Simulation summary

chalcopyrite BeGeN2(110) surface, d_slab = 5.9 Å by DFT-PBEsol => surface energy 2.2 J/m2
A15 Cr3Rh (Pm-3n), V substituting for Cr, 1 in 24 by MACE-MPA-0 (machine-learned potential) => substitution energy -0.5 eV
CaAuAl(10-10) surface (#189), d_slab = 6.2 Å by DFT-r2SCAN => mean distance to the nearest neighbour 2.748 Å, distance between the film's outermost nuclei 5.092 Å, shortest distance between two atoms 2.657 Å
Cd4ZnSe4S (P1) by DFT-PBEsol => formation energy -0.6 eV/atom
HgInPSe (#160) by HISS => calculated smallest direct gap 0.938 eV
CaPtGe(001) surface (#198), d_slab = 6.4 Å by DFT-r2SCAN => work function 3.8 eV
GaAlAsSb(11-20) surface (#160), d_slab = 6.3 Å by r2SCAN+D4 => ionization potential 5.2 eV
MgNi2IrO6 (R3), neutral Ni vacancy (site 2 of 2), 40-atom cell by DFT-PBEsol => density of states within about 0.4 eV of the Fermi level 0.608 states/eV per atom, net spin moment of the cell 0.061 μB, largest spin moment on one atom 0.632 μB